Computed values

Ca$_2$Cl$_5$GeHf$_2$ in Immm was studied in GGA-PBEsol, where its mass density equals 5.091 g/cm3, its average nearest-neighbor distance equals 2.633 Å, its cell length a equals 3.895 Å, its b-axis length equals 7.320 Å, its c equals 15.72 Å and its ⟨d$_{NN}$⟩ (Ge site, 6-fold coordination) equals 2.620 Å.

Within GGA-PBEsol, GeMgN$_2$ in P3m1 is found to have a G$_H$ of 71.72 GPa, a Hill Young's modulus E$_H$ of 183.6 GPa, a single-crystal elastic constant C11 of 251.6 GPa, a single-crystal elastic constant C12 of 97.91 GPa and a single-crystal elastic constant C13 of 68.04 GPa.

Within GGA-PBEsol, NbTa in Pm-3m is found to have a mass density of 12.94 g/cm3, an average nearest-neighbor distance of 2.837 Å, a cell length a of 3.275 Å and a ⟨d$_{NN}$⟩ (Ta site, 8-fold coordination) of 2.837 Å.

Hf3ZrO8 in P-4m2 (+1.5% biaxial strain in the (100) plane) was studied in PBE0@PBE, where its computed direct band gap equals 7.089 eV.